Q: What does r2SCAN meta-GGA give for O substituting for N in NaTaN2 (I-42d) (1 in 16)?
A: The energy of substitution is -1.3 eV.

Q: What does PET-OMAD-S (machine-learned potential) give for substitutional In on the Nb site (In_Nb) (7-fold site) in Nb3B4 (C2/m) (1 in 15)?
A: The energy of substitution is 4.0 eV.

Task: estimate the BLYP result for substitutional Y on the La site (Y_La) (13-fold site) in Mg4La2RhAg (Amm2) (1 in 8) (remark: doubtful: it includes the strain energy of another functional's geometry).
Answer: energy of substitution 0.1 eV

Q: What does SG4 give for substitutional Y on the La site (Y_La) in La2Au4ZnGa3 (C222) (1 in 6) (remark: doubtful: it includes the strain energy of another functional's geometry)?
A: The energy of substitution is 0.3 eV.

Task: estimate the r2SCAN meta-GGA result for Al substituting for Ge in Ti2GeO6 (C2/c) (1 in 4) (remark: doubtful: it includes the strain energy of another functional's geometry).
Answer: energy of substitution -1.1 eV

Task: estimate the DFT (PBEsol) result for substitutional vanadium on the Co site in TaCo2Al (Fm-3m) (1 in 16) (remark: doubtful).
Answer: energy of substitution 1.0 eV

Task: estimate the HSE06 hybrid DFT result for Cu substituting for Si in Co2HfSi2 (I4/mmm) (1 in 10) (remark: doubtful: it includes the strain energy of another functional's geometry).
Answer: energy of substitution 2.6 eV

Q: What does DFT (PBEsol) give for substitutional Pd on the Ag site (Pd_Ag) in Sr4Ag (R-3m) (1 in 7)?
A: The energy of substitution is -1.0 eV.

Q: What does vdW-DF2 give for Cs substituting for Ba in BaMgLaRuO6 (I-4) (1 in 4) (remark: not the ground state; doubtful: it includes the strain energy of another functional's geometry)?
A: The energy of substitution is 5.0 eV.

Task: estimate the r2SCAN meta-GGA result for substitutional Te on the Sb site (Te_Sb) in Th3P4-type Th3Sb4 (1 in 16) (remark: doubtful).
Answer: energy of substitution -0.4 eV

Task: estimate the PET-OMat-S (machine-learned potential) result for B substituting for C in Nb4AlSnC2 (P-6m2) (1 in 8).
Answer: energy of substitution 0.1 eV

Task: estimate the optB88-vdW result for substitutional Hf on the Y site (Hf_Y) (8-fold site) in Y5Ge3 (P63/mcm) (1 in 20) (remark: doubtful: it includes the strain energy of another functional's geometry).
Answer: energy of substitution 0.7 eV